DFT results

Experimentally, Zr (P63/mmc) has a density of 6.5 g/cm³ (α) and a = 3.231, c = 5.148 Å (α, hcp, 298 K). According to DFT-r2SCAN, alpha-Zr [P63/mmc] has a crystallographic density D_x of 6.442 g cm⁻³, an average nearest-neighbor distance ⟨d_NN⟩ of 3.186 Å, a length of lattice vector a of 3.247 Å, a lattice parameter c of 5.152 Å and a mean bond length between the Zr site and its 12 nearest neighbours of 3.216 Å.